AgNiPd$_2$O$_6$ (space group Cmmm); r2SCAN; bulk modulus B 206 GPa
Ta$_3$Fe$_8$Ga (space group P3m1); r2SCAN; bulk modulus B 183 GPa
CdZn$_4$S$_5$ (space group R3m); r2SCAN+rVV10; bulk modulus B 76 GPa
MgMnTi(PO$_4$)$_3$ (space group Cc); r2SCAN+U; bulk modulus B 133 GPa
β-Mg$_2$V$_2$O$_7$; r2SCAN; bulk modulus B 96 GPa
ScAu2In (space group Fm-3m); r2SCAN; bulk modulus B 117 GPa
Ru$_2$Sn (space group Pnma); r2SCAN; bulk modulus B 221 GPa
LaMn3Fe4O12 (space group Im-3); r2SCAN+U; bulk modulus B 204 GPa
Gd$_3$AlO (space group Pm-3m); r2SCAN; bulk modulus B 85 GPa
Cr8Ru (space group I4/mmm); PBEsol; bulk modulus B 250 GPa
NdSc$_3$Hf$_4$O$_{14}$ (space group R-3m); r2SCAN; bulk modulus B 182 GPa
K2TeSe3 (space group P21/c); r2SCAN+rVV10; bulk modulus B 13 GPa
HgPb$_{26}$ (space group Fm-3m); r2SCAN; bulk modulus B 43 GPa
AuInTe$_2$ (space group I-42m); r2SCAN+rVV10; bulk modulus B 23 GPa
Ca7Tl3N2 (space group Cmmm); r2SCAN; bulk modulus B 47 GPa
La$_3$N$_2$ (space group P-3m1); r2SCAN+rVV10; bulk modulus B 62 GPa